DFT results

crystal; space group; functional; mean Bader basin volume (Y) [Å³]; mean Bader basin volume (Hf) [Å³]; mean Bader basin volume (As) [Å³]
yttrium hafnium arsenide (Y3HfAs4); Cmmm; r2SCAN; 15.3; 14.9; 31.1